Calculated properties

MS1 gives orthorhombic W2Cr3Fe [Amm2, orthorhombic] (at the lattice parameters of W2Cr3Mo) a density of states within about 0.2 eV of the Fermi level of 0.757 states/eV per atom, a spin polarisation near the Fermi level of 20.44 % and a largest spin moment on one atom of 1.940 μB.

r2SCAN meta-GGA predicts that tetragonal CdPbSe2 [P4/mmm, tetragonal] has a density of states within about 0.2 eV of the Fermi level of 0.131 states/eV per atom.

rVV10 gives Pt3TeS2Se3 [Cm] (-3% uniaxial strain along [010], other dimensions held) a density of states within about 0.2 eV of the Fermi level of 0.210 states/eV per atom, an energy relative to the unstrained cell of 10.12 meV/atom and a uniaxial stress, positive in tension of -5.091 GPa.

DFT (PBEsol) predicts that trigonal YScCu2Ga2 [P-3m1, trigonal] (at 6 gigapascals) has a density of states within about 0.2 eV of the Fermi level of 0.492 states/eV per atom.